NbMo3N4 (space group C2/m) by revPBE+SOC (remark: doubtful: it includes the strain energy of another functional's geometry) => E_form -0.38 eV per atom
Mo2SSeTe2 (space group P3m1) by LAK (remark: doubtful: it includes the strain energy of another functional's geometry) => E_form -0.44 eV per atom
KOs2S6 (space group Fd-3m) by PET-OMat-S (machine-learned potential) => E_form -0.11 eV per atom
Pb₃Si₂C₃ (space group Amm2, orthorhombic) by PBE => E_form 1.04 eV per atom
TlAgGe₂O₆ (space group R-3, rhombohedral) by PBEsol => E_form -1.10 eV per atom
Ag₂ClBr (space group P4/mmm, tetragonal) by WC => E_form -0.37 eV per atom
Mg₃SiO₅ (space group R3m, rhombohedral) by PBE+D3(BJ) (remark: doubtful: it includes the strain energy of another functional's geometry) => E_form -2.66 eV per atom
In₂TeS (space group Ima2, orthorhombic) by LDA (remark: doubtful: it includes the strain energy of another functional's geometry) => E_form -0.32 eV per atom
In₃PAs₂ (space group P6₃mc, hexagonal) by revPBE (remark: doubtful: it includes the strain energy of another functional's geometry) => E_form -0.24 eV per atom
Co₂TaP (space group I4₁/amd, tetragonal) by PBE => E_form -0.53 eV per atom
Si2GeO6 (space group C2) by PBEsol (remark: doubtful: it includes the strain energy of another functional's geometry) => E_form -2.46 eV per atom
Na4Cd2CS2 (space group P4/mmm) by PET-OMat-S (machine-learned potential) => E_form -0.08 eV per atom